{"formula": "Ca3ZrSi2O9", "sg": "P21/c", "case": "Co on Zr's site, in the growth that favours it most", "xc": "r2SCAN with HSE06 band edges", "E_form at the VBM (q = -3) [eV]": 13.99}
{"formula": "ZrSr₆O₈", "sg": "Fm3̄m", "case": "neutral Zr vacancy defect (v_Zr), Zr-rich", "xc": "r2SCAN meta-GGA", "defect formation energy [eV]": 16.2}